## MgTi (101) surface [#129], 16.4 Å film
rVV10 results
remark: doubtful: it includes the strain energy of another functional's geometry
γ$_{surf}$: 1.48 J m-2

## V$_{3}$PO$_{7}$ (11-20) surface [#160], 12.0 Å film
SevenNet-l3i5 (machine-learned potential) results
γ$_{surf}$: 1.27 J m-2